Calculated properties

Formula & Theory & log10 of the rate constant of the forward reaction in s⁻¹ at 200 °C & log10 of the rate constant of the forward reaction in s⁻¹ at 300 °C & log10 of the rate constant of the forward reaction in s⁻¹ at 400 °C & log₁₀(k_−1/s⁻¹), reverse step, per site with θ = 1 for each reacting adsorbate, T = 300 °C \\
\hline
CH$_2$NH$_2$_ads → CH$_2$NH_ads + H_ads on aluminum-terminated RuAl(100) & harmonic transition-state theory on RPBE//rev-vdW-DF2 & 2.8 & 4.6 & 5.8 & 6.3 \\